Task: estimate the HSE06 result for near-interface H interstitial in Al2O3/Ge(001) (0.2 Å into the Ge from interface 1, the upper (001) face of Ge against Al2O3, bonded to 1 O at charge +1, bonded to 1 Ge at charge -1) (remark: one site in one model; shallow levels aren't counted; its depth differs with its charge).
Answer: charge state stable for all Fermi levels in the Ge band gap 1 e

Task: estimate the TASK result for an O vacancy near the interface of GeO2 on Ge(110) (3.3 Å into the amorphous GeO2 from interface 1, at a site bonded to 2 Ge) (remark: one site in one model; shallow levels aren't counted).
Answer: charge state stable for all Fermi levels in the Ge band gap 0.00 e

Task: estimate the TASK result for near-interface H interstitial in SiO2/Ge(001) (site in a-SiO2 at 2.4 Å from interface no. 2, bound to 1 O in the +1 state and to 1 H in the -1 state) (remark: one site in one model; shallow levels aren't counted; the defect moves or rebonds away from this site).
Answer: charge state stable for all Fermi levels in the Ge band gap -1 e